First-principles data

Crystal	Space group	Case	Method	Computed band-gap energy [eV]
Co$_2$PtNi	Cmmm	-	SCAN	0.00
TiMoN2	P-3m1	on the lattice of ZrMoN2	PBE	0.00